Calculated properties

V_O near the a-Hf<sub>0.5</sub>Zr<sub>0.5</sub>O<sub>2</sub>/a-SiO<sub>2</sub> interface, a-Hf<sub>0.5</sub>Zr<sub>0.5</sub>O<sub>2</sub> side of interface 1, d = 1.2 Å
functional: HSE06
remark: one site in one model; a metastable level; a nearby site is lower; a lower state of another sort isn't counted; a lower structure may be missing; this method missed its lab check
transition level above valence band of amorphous Hf0.5Zr0.5O2 (+2/+1): 4.11 eV